Calculated properties

transition-state theory on HSE06-D3(BJ)//r2SCAN+rVV10 predicts that the reaction O-[C4H12NSi]* + Ru(EtCp)(dmpd) → O-Ru(EtCp)* + [C4H12NSi]dmpd (Ru(EtCp)(dmpd) = (2,4-dimethylpentadienyl)(ethylcyclopentadienyl)ruthenium) at a full inhibitor layer of bis(dimethylamino)dimethylsilane (bound by SiMe2(NMe2)2 + H* → SiC4H12N* + C2H7N; 2.1 per nm²) on a-SiO2 with an OH site density of 4.1 sites/nm² (1.45 nm² cell, gas at 10 Pa) (remark: not checked against measurements; from a constrained structure, not a true saddle; one patch of a glass that a learned potential made; the slab has a lower form; with estimated vibrations) has a log10 of the rate constant from the adsorbed state in s⁻¹ at 250 °C of -27.3.